Simulation summary

* gallium arsenide (F-43m), uniaxial tension along [100] superimposed on a constant hydrostatic tensile stress of 2 GPa, other stress components relaxed, stress and strain relative to the hydrostatic state: r2SCAN smallest Christoffel matrix eigenvalue ρv² over all directions at 27.5% tensile strain 6.5 GPa
* iridium (Fm-3m), pure shear stress on the (110) plane in the [1-10] direction: r2SCAN stiffness of the softest long-wavelength acoustic mode at a shear strain of 7% 175.5 GPa, stiffness of the softest long-wavelength acoustic mode at a shear strain of 10.5% 155.6 GPa
* alumina (R-3c), corundum phase, strained along the (0001) normal, zero transverse strain: r2SCAN (remark: past the first instability in r2SCAN) smallest Christoffel matrix eigenvalue ρv² over all directions at 15% tensile strain -33.7 GPa, smallest Christoffel matrix eigenvalue ρv² over all directions at 18% tensile strain -143.6 GPa
* rhodium (Fm-3m), tensile loading in the [111] direction, uniaxial stress state: r2SCAN (remark: run without spin, though a magnetic state lies lower at the highest stress) smallest Christoffel matrix eigenvalue ρv² over all directions at 5% tensile strain 93.4 GPa, smallest Christoffel matrix eigenvalue ρv² over all directions at 7.5% tensile strain 71.9 GPa
* MoSi2 (I4/mmm), C11b structure, in compression along [110], other stresses relaxed: r2SCAN smallest eigenvalue ρv² of the acoustic tensor under 10% compressive strain 127.7 GPa, smallest eigenvalue ρv² of the acoustic tensor under 14% compressive strain 107.4 GPa
* Al (Fm-3m), in tension along [100], other stresses relaxed: r2SCAN smallest Christoffel matrix eigenvalue ρv² over all directions at 15% tensile strain 13.7 GPa, smallest Christoffel matrix eigenvalue ρv² over all directions at 17.5% tensile strain 8.2 GPa
* CoSi2 (Fm-3m), fluorite-type structure, under a constant hydrostatic pressure of 4 GPa, in shear on (001) along [110], other stresses relaxed, stress and strain counted from the hydrostatic state: r2SCAN (remark: the structure may change to another form before the highest stress; past the first instability in r2SCAN) stiffness of the softest long-wavelength acoustic mode at a shear strain of 14.9% -12.8 GPa, stiffness of the softest long-wavelength acoustic mode at a shear strain of 17.5% -4.4 GPa, stiffness of the softest long-wavelength acoustic mode at a shear strain of 35% -49.7 GPa
* ruthenium aluminide (Pm-3m), under [111] uniaxial compressive stress: r2SCAN (remark: past the first instability in r2SCAN) smallest eigenvalue ρv² of the acoustic tensor under 12% compressive strain 52.8 GPa, smallest eigenvalue ρv² of the acoustic tensor under 20% compressive strain -62.9 GPa, smallest eigenvalue ρv² of the acoustic tensor under 30% compressive strain -332.9 GPa
* germanium (Fd-3m), relaxed (111)[11-2] shear, constant hydrostatic P = 8 GPa, stress and strain measured from the pressurized state: r2SCAN stiffness of the softest long-wavelength acoustic mode at a shear strain of 21% 6.2 GPa
* InP (F-43m), under a constant hydrostatic pressure of 4 GPa, in tension along [100], other stresses relaxed, stress and strain counted from the hydrostatic state: r2SCAN (remark: past the first instability in r2SCAN) smallest Christoffel matrix eigenvalue ρv² over all directions at 27.5% tensile strain -1.6 GPa, smallest Christoffel matrix eigenvalue ρv² over all directions at 30% tensile strain -2.4 GPa
* silicon (Fd-3m), relaxed (111)[11-2] shear, constant hydrostatic P = 4 GPa, stress and strain measured from the pressurized state: r2SCAN stiffness of the softest long-wavelength acoustic mode at a shear strain of 24.5% 9.3 GPa
* titanium nitride (Fm-3m), tensile loading in the [110] direction, uniaxial stress state: r2SCAN smallest Christoffel matrix eigenvalue ρv² over all directions at 10% tensile strain 111.6 GPa, smallest Christoffel matrix eigenvalue ρv² over all directions at 12.5% tensile strain 82.1 GPa
* platinum dialuminide (Fm-3m), fluorite phase, (001)[100] shear deformation with the remaining strain components free to relax: r2SCAN (remark: past the first instability in r2SCAN) stiffness of the softest long-wavelength acoustic mode at a shear strain of 9.6% 4.8 GPa
* molybdenum phosphide (P-6m2), structure type WC, tensile axis ∥ [10-10], other σij = 0: r2SCAN smallest Christoffel matrix eigenvalue ρv² over all directions at 17.5% tensile strain 16.5 GPa
* cadmium telluride (F-43m), tensile loading in the [110] direction, uniaxial stress state: r2SCAN smallest Christoffel matrix eigenvalue ρv² over all directions at 20% tensile strain 1.3 GPa
* silicon carbide (P63mc), 4H phase, strain applied normal to the (11-20) plane with in-plane lattice vectors fixed: r2SCAN smallest Christoffel matrix eigenvalue ρv² over all directions at 21% tensile strain 60.0 GPa
* tantalum nitride (P-6m2), WC-type phase, uniaxially strained normal to (11-20), no Poisson relaxation: r2SCAN smallest Christoffel matrix eigenvalue ρv² over all directions at 21% tensile strain 32.6 GPa
* tantalum (Im-3m), relaxed (112)[-1-11] shear, constant hydrostatic P = 4 GPa, stress and strain measured from the pressurized state: r2SCAN (remark: past the first instability in r2SCAN) stiffness of the softest long-wavelength acoustic mode at a shear strain of 17.5% 7.6 GPa
* tungsten disilicide (I4/mmm), C11b-type, stress-relaxed (110)[1-11] shear, constant hydrostatic P = 8 GPa, stress and strain referenced to the unsheared crystal at P: r2SCAN stiffness of the softest long-wavelength acoustic mode at a shear strain of 21% 42.0 GPa
* gallium nitride (P63mc), wurtzite phase, under pure shear stress on the (10-10) plane in the [0001] direction: r2SCAN (remark: past the first instability in r2SCAN) stiffness of the softest long-wavelength acoustic mode at a shear strain of 35% -13.0 GPa
* Pd (Fm-3m), in shear on (111) along [1-10], other stresses relaxed: r2SCAN (remark: a lower, probably false magnetic state was set aside) stiffness of the softest long-wavelength acoustic mode at a shear strain of 15.8% 7.0 GPa
* hafnium oxide (P21/c), baddeleyite, a < b < c, β = 100°, uniaxial tensile stress along [010]: r2SCAN smallest Christoffel matrix eigenvalue ρv² over all directions at 10% tensile strain 51.3 GPa
* W (Im-3m), in tension along [211], other stresses relaxed: r2SCAN smallest Christoffel matrix eigenvalue ρv² over all directions at 15% tensile strain 22.6 GPa
* nickel monoaluminide (Pm-3m), uniaxial tension along [111] superimposed on a constant hydrostatic tensile stress of 2 GPa, other stress components relaxed, stress and strain relative to the hydrostatic state: r2SCAN (remark: past the first instability in r2SCAN) smallest Christoffel matrix eigenvalue ρv² over all directions at 12.5% tensile strain 16.3 GPa, smallest Christoffel matrix eigenvalue ρv² over all directions at 15% tensile strain 12.5 GPa, smallest Christoffel matrix eigenvalue ρv² over all directions at 17.5% tensile strain 9.0 GPa
* zirconium diboride (P6/mmm), AlB2 prototype, fully relaxed shear in the (0001)[1-100] slip system: r2SCAN stiffness of the softest long-wavelength acoustic mode at a shear strain of 14% 124.6 GPa, stiffness of the softest long-wavelength acoustic mode at a shear strain of 21% 61.3 GPa
* zinc oxide (P63mc), wurtzite phase, under pure shear stress on the (0001) plane in the [1-100] direction: r2SCAN stiffness of the softest long-wavelength acoustic mode at a shear strain of 31.5% 4.6 GPa
* molybdenum (Im-3m), uniaxial tension along [111] superimposed on a constant hydrostatic tensile stress of 2 GPa, other stress components relaxed, stress and strain relative to the hydrostatic state: r2SCAN (remark: past the first instability in r2SCAN) smallest Christoffel matrix eigenvalue ρv² over all directions at 22.5% tensile strain 32.2 GPa
* ruthenium (P63/mmc), relaxed (0001)[1-100] shear, constant hydrostatic P = 8 GPa, stress and strain measured from the pressurized state: r2SCAN stiffness of the softest long-wavelength acoustic mode at a shear strain of 12.2% 31.0 GPa
* tantalum trialuminide (I4/mmm), D022 structure, in shear on (010) along [100], other stresses relaxed: r2SCAN stiffness of the softest long-wavelength acoustic mode at a shear strain of 21% 32.7 GPa
* copper (Fm-3m), biaxial tension, εxx = εyy, σzz = 0, z ⊥ (100): r2SCAN smallest elastic wave modulus when biaxially strained by 5% 10.8 GPa
* titanium disilicide (Fddd), C54 structure, axes b < a < c, in biaxial tension in (010), equal strains in the plane, free along its normal: r2SCAN (remark: past the first instability in r2SCAN) smallest elastic wave modulus when biaxially strained by 10% -5.9 GPa
* lithium tantalate (R3c), structure type LiNbO3, compressive load ∥ [0001], other σij = 0: r2SCAN (remark: past the first instability in r2SCAN) smallest eigenvalue ρv² of the acoustic tensor under 14% compressive strain -43.7 GPa, smallest eigenvalue ρv² of the acoustic tensor under 16% compressive strain -946.3 GPa, smallest eigenvalue ρv² of the acoustic tensor under 18% compressive strain -173.4 GPa, smallest eigenvalue ρv² of the acoustic tensor under 20% compressive strain -330.0 GPa, smallest eigenvalue ρv² of the acoustic tensor under 29% compressive strain -664.3 GPa